Computed values

With r2SCAN meta-GGA, we obtain for SrAuF6 in P-1 a Pugh's ratio B/G of 1.95, a speed of sound (longitudinal) of 3.58 km s⁻¹, a transverse wave speed cT of 1.97 km s⁻¹, a Debye velocity of 2.20 km s⁻¹, a Debye temperature of 277 K and a minimum lattice thermal conductivity of 0.75 W/(m·K).